{"formula": "Mg9LaY2", "sg": "C2/m", "case": "neutral Mg vacancy (site 1 of 3), 36-atom cell, from the pure elements", "xc": "OFR2", "remark": "doubtful: it includes the strain energy of another functional's geometry", "E_f [eV]": 1.6}